Simulation summary

| Crystal | Space group | System | Method | Remark | Result |
|---|---|---|---|---|---|
| MnNiP | P4/nmm | (100) surface, 8.4 Å film | PBEsol | - | D(E) averaged from about 0.2 eV below to about 0.2 eV above E$_F$ 0.697 states/eV per atom; spin polarization near the Fermi level -32.34 %; max. atomic spin moment m$_s$ 2.548 μB |
| Pt$_3$Cu$_4$ | #12 | - | SCAN+rVV10 | - | D(E) averaged from about 0.2 eV below to about 0.2 eV above E$_F$ 0.549 states/eV per atom |
| Zr$_4$SiC$_2$P(11-20) slab | #187 | 8.4-Å-thick slab | r2SCAN | - | D(E) averaged from about 0.2 eV below to about 0.2 eV above E$_F$ 0.323 states/eV per atom |
| Ta$_2$NbAl$_2$ | - | (100) film, roughly 14 angstroms thick, using the ordered phase's crystallographic axes, outermost aluminum atoms replaced by indium | HSE06 | - | D(E) averaged from about 0.2 eV below to about 0.2 eV above E$_F$ 0.419 states/eV per atom |
| Sc$_3$RhNi$_2$ | #123 | - | SCAN+rVV10 | - | D(E) averaged from about 0.2 eV below to about 0.2 eV above E$_F$ 0.507 states/eV per atom |
| CaIrFeGe$_2$(100) slab | #119 | 8.1-Å-thick slab | HSE06 | - | D(E) averaged from about 0.2 eV below to about 0.2 eV above E$_F$ 0.307 states/eV per atom; spin polarization near the Fermi level 23.82 %; max. atomic spin moment m$_s$ 3.016 μB |
| HfZr$_3$Sb$_2$P$_2$(11-20) slab | #156 | 9.5-Å-thick slab | HSE06 | - | D(E) averaged from about 0.2 eV below to about 0.2 eV above E$_F$ 0.339 states/eV per atom |
| TiV$_2$NiSi$_2$(11-20) slab | #166 | 5.5-Å-thick slab | r2SCAN | doubtful | D(E) averaged from about 0.2 eV below to about 0.2 eV above E$_F$ 0.792 states/eV per atom; spin polarization near the Fermi level 9.83 %; max. atomic spin moment m$_s$ 2.426 μB |
| CaZrP(100) slab | #129 | 14.4-Å-thick slab | r2SCAN | - | D(E) averaged from about 0.2 eV below to about 0.2 eV above E$_F$ 0.543 states/eV per atom |
| Y$_2$NiGe$_6$ | #38 | - | r²SCAN+SOC | - | D(E) averaged from about 0.2 eV below to about 0.2 eV above E$_F$ 0.239 states/eV per atom |
| Y$_5$Ir$_2$ | - | (001) film, approx. thickness 7 Å, Cu instead of the outermost Ir | HSE06 | - | D(E) averaged from about 0.2 eV below to about 0.2 eV above E$_F$ 0.920 states/eV per atom |
| Ta$_4$ZnGaC$_2$(11-20) slab | #187 | 6.2-Å-thick slab | HSE06 | - | D(E) averaged from about 0.2 eV below to about 0.2 eV above E$_F$ 0.468 states/eV per atom |